Calculated properties

Q: What does DD-PBE0 on HSE06 geometries give for Al on the Hf site (AlHf) in ferroelectric orthorhombic HfO2 (charge 0, spin 1/2, about C1 symmetry, nucleus: O with 1 Al at 1.97 Å and 2 Hf at 2.36 to 2.44 Å, with the most spin) (remark: a lower, rearranged state exists; the electron may be partly the host's own)?
A: The a_iso(¹⁷O) is -47.1 MHz, the anisotropic ¹⁷O hyperfine coupling constant b (A∥ = a + 2b) is -121 MHz, the e²qQ/h for ¹⁷O is -12.9 MHz and the Voronoi spin population of the atom is 0.801 electrons.

Q: What does r²SCAN on HSE06 geometries give for the Zr-vacancy pair (ZrSi–VO) in alpha-quartz SiO2 (charge -1, spin 1/2, about C1 symmetry, nucleus: O with 2 Si at 1.60 to 1.68 Å, 3.91 Å from the atom with the most spin) (remark: in a test radical the isotropic part was over 25% off the all-electron value)?
A: The a_iso(¹⁷O) is -7.12 MHz and the anisotropic ¹⁷O hyperfine coupling constant b (A∥ = a + 2b) is -2.26 MHz.